First-principles data

Formula  Symmetry  Theory  Magnetic moment [μB/atom]
Hf4S5  Pmn21  r2SCAN+rVV10  0.00
Nb₃V₂Ge  #227  r²SCAN  0.00